First-principles data

When the gas-phase reaction MoO2F2 → MoOF2 + O is calculated with ωB97M(2)//PBE0-D3(BJ) (remark: not checked against measurements), the bond dissociation enthalpy at 298 K is 633.6 kJ/mol.
We ran CCSD(T)//PBE0-D3(BJ) on the gas-phase reaction Y(OMe)3 → Y(OMe)2 + OMe (remark: not checked against measurements) and found that its bond dissociation enthalpy at 298 K is 462.6 kJ/mol.
We ran ωB97M-V//PBE0-D3(BJ) on the gas-phase reaction AlMe2(SiH3) → AlMe(SiH3) + Me (remark: not checked against measurements) and found that its bond dissociation enthalpy at 298 K is 346.3 kJ/mol, its Gibbs energy of reaction at 298 K and 1 bar is 302 kJ/mol, its Gibbs energy of reaction at 500 K and 1 bar is 270 kJ/mol and its Gibbs energy of reaction at 700 K and 1 bar is 239 kJ/mol.
When the gas-phase reaction YCl3(NH2Me) → YCl3 + MeNH2 is calculated with ωB97M(2)//PBE0-D3(BJ) (remark: not checked against measurements), the bond dissociation enthalpy at 298 K is 157.4 kJ/mol.
When the gas-phase reaction AsMe2F → AsMe2 + F is calculated with ωB97M(2)//PBE0-D3(BJ), the bond dissociation enthalpy at 298 K is 455.2 kJ/mol.
When the gas-phase reaction ZnCl(OMe) → Zn(OMe) + Cl is calculated with ωB97M(2)//PBE0-D3(BJ), the bond dissociation enthalpy at 298 K is 434.4 kJ/mol.
When the gas-phase reaction Ti(OH)(OMe)3 → Ti(OMe)3 + OH is calculated with ωB97M-V//PBE0-D3(BJ) (remark: not checked against measurements), the bond dissociation enthalpy at 298 K is 424.2 kJ/mol, the Gibbs energy of reaction at 298 K and 1 bar is 372 kJ/mol, the Gibbs energy of reaction at 500 K and 1 bar is 336 kJ/mol and the Gibbs energy of reaction at 700 K and 1 bar is 300 kJ/mol.
When the gas-phase reaction SeMe(NEtMe) → SeMe + NEtMe is calculated with PBE0-D3(BJ) (remark: not checked against measurements), the bond dissociation enthalpy at 298 K is 191.6 kJ/mol and the reaction entropy at 298 K and 1 bar is 178 J/(mol K).
We ran ωB97M(2)//PBE0-D3(BJ) on the gas-phase reaction YCl2(NH2) → YCl2 + NH2 (remark: not checked against measurements) and found that its bond dissociation enthalpy at 298 K is 418.8 kJ/mol.
We ran ωB97M-V//PBE0-D3(BJ) on the gas-phase reaction AlMe2(OtBu) → AlMe2 + OtBu (remark: not checked against measurements) and found that its bond dissociation enthalpy at 298 K is 499.8 kJ/mol, its Gibbs energy of reaction at 298 K and 1 bar is 448 kJ/mol, its Gibbs energy of reaction at 500 K and 1 bar is 411 kJ/mol and its Gibbs energy of reaction at 700 K and 1 bar is 373 kJ/mol.
When the gas-phase reaction Pt(MeCp)2 → Pt(MeCp) + MeCp is calculated with ωB97M-V//PBE0-D3(BJ) (remark: not checked against measurements), the bond dissociation enthalpy at 298 K is 328.6 kJ/mol, the Gibbs energy of reaction at 298 K and 1 bar is 263 kJ/mol, the Gibbs energy of reaction at 500 K and 1 bar is 217 kJ/mol and the Gibbs energy of reaction at 700 K and 1 bar is 171 kJ/mol.
When the gas-phase reaction SeMe(OSiMe3) → SeMe + OSiMe3 is calculated with PBE0-D3(BJ) (remark: not checked against measurements), the bond dissociation enthalpy at 298 K is 263.5 kJ/mol and the reaction entropy at 298 K and 1 bar is 168 J/(mol K).
When the gas-phase reaction TaMeCl4 → TaMeCl3 + Cl is calculated with PBE0-D3(BJ), the bond dissociation enthalpy at 298 K is 373.2 kJ/mol and the reaction entropy at 298 K and 1 bar is 149 J/(mol K).
When the gas-phase reaction YCl3(AsH3) → YCl3 + AsH3 is calculated with r2SCAN-D4//PBE0-D3(BJ) (remark: not checked against measurements), the bond dissociation enthalpy at 298 K is 68.2 kJ/mol.
When the gas-phase reaction Cu(tfac)2 → Cu(tfac) + tfac (tfac: trifluoroacetylacetonato) is calculated with ωB97M(2)//PBE0-D3(BJ) (remark: not checked against measurements), the bond dissociation enthalpy at 298 K is 279.9 kJ/mol.
We ran ωB97M-V//PBE0-D3(BJ) on the gas-phase reaction As(OEt)3 → As(OEt)2 + OEt (remark: not checked against measurements) and found that its bond dissociation enthalpy at 298 K is 319.0 kJ/mol, its Gibbs energy of reaction at 298 K and 1 bar is 260 kJ/mol, its Gibbs energy of reaction at 500 K and 1 bar is 217 kJ/mol and its Gibbs energy of reaction at 700 K and 1 bar is 174 kJ/mol.
When the gas-phase reaction BMe2(SiH3) → BMe(SiH3) + Me is calculated with ωB97M(2)//PBE0-D3(BJ) (remark: not checked against measurements), the bond dissociation enthalpy at 298 K is 423.4 kJ/mol.
We ran PBE0-D3(BJ) on the gas-phase reaction ZnH(SiH3) → Zn(SiH3) + H and found that its bond dissociation enthalpy at 298 K is 302.7 kJ/mol and its reaction entropy at 298 K and 1 bar is 119 J/(mol K).
When the gas-phase reaction Sc(tBu)Cl2 → ScCl2 + tBu is calculated with ωB97M(2)//PBE0-D3(BJ) (remark: not checked against measurements), the bond dissociation enthalpy at 298 K is 255.0 kJ/mol.
We ran PBE0-D3(BJ) on the gas-phase reaction PH2Et → PH2 + Et and found that its bond dissociation enthalpy at 298 K is 283.7 kJ/mol and its reaction entropy at 298 K and 1 bar is 179 J/(mol K).
We ran PBE0-D3(BJ) on the gas-phase reaction MoOBr4 → MoOBr3 + Br and found that its bond dissociation enthalpy at 298 K is 133.9 kJ/mol and its reaction entropy at 298 K and 1 bar is 155 J/(mol K).
We ran r2SCAN-D4//PBE0-D3(BJ) on the gas-phase reaction CrO2I2 → CrO2I + I and found that its bond dissociation enthalpy at 298 K is 210.2 kJ/mol.
We ran ωB97M-V//PBE0-D3(BJ) on the gas-phase reaction SnH3Et → SnH3 + Et and found that its bond dissociation enthalpy at 298 K is 267.8 kJ/mol, its Gibbs energy of reaction at 298 K and 1 bar is 217 kJ/mol, its Gibbs energy of reaction at 500 K and 1 bar is 182 kJ/mol and its Gibbs energy of reaction at 700 K and 1 bar is 147 kJ/mol.
When the gas-phase reaction Hf(NMe2)3(StBu) → Hf(NMe2)3 + StBu is calculated with ωB97M(2)//PBE0-D3(BJ) (remark: not checked against measurements), the bond dissociation enthalpy at 298 K is 404.6 kJ/mol.